Simulation summary

A Si atom (bonded to 2 C and 2 Cl) of intact adsorbed SiMe2Cl2 on pristine NiSi(010) in the Pnma setting with b as the smallest lattice parameter (at a coverage of 0.89/nm²) was studied in r2SCAN+rVV10 (remark: the thin slab distorts; the surface is metastable, as it has a lower form; at best metastable, as a reacted form is lower), where its shortest bond length Si-C equals 1.84 Å, its longest bond length Si-C equals 1.85 Å, its shortest bond length Si-Cl equals 2.06 Å, its longest bond length Si-Cl equals 2.09 Å and its height above the adsorbate-free surface's top heavy atom equals 3.7 Å.
Within r2SCAN+rVV10, a Si atom (in C3H9ClSbSiTe; bonded to 3 C and Te) of the adsorbed product of the step O-SbCl2* + Te(SiMe3)2 → O-SbCl(Te(SiMe3))* + SiMe3Cl (earlier: SbCl3 binds at O-H and loses Cl as HCl) on OH-terminated α-cristobalite SiO2(101) bearing 4.9 single Si–OH groups per square nanometer (at a coverage of 0.61/nm²) (remark: the product may have lower forms) is found to have a shortest bond length Si-C of 1.86 Å, a longest bond length Si-C of 1.87 Å, a bond length Si-Te of 2.56 Å and a height above the adsorbate-free surface's top heavy atom of 2.7 Å.
Within r2SCAN+rVV10, a surface Si atom (bonded to 3 C, and to C of the adsorbate; 0.1 Å above the adsorbate-free surface's top heavy atom) beside reacted GaMe3 (split into C2H6Ga (on C) and CH3 (on Si)) on clean hexagonal 4H-SiC(11-20) (at a coverage of 0.93/nm²) (remark: other products may be lower) is found to have a shortest bond length Si-C of 1.83 Å, a longest bond length Si-C of 1.93 Å and a bond length Si-C (to the adsorbate) of 1.87 Å.